Computed values

When triclinic GaYSc6N8 (space group P-1) is calculated with PBEsol0 (remark: doubtful: it includes the strain energy of another functional's geometry), the mixing enthalpy with respect to C2/m Sc3YN4 and C2/m Sc3GaN4 is 22.03 meV/atom.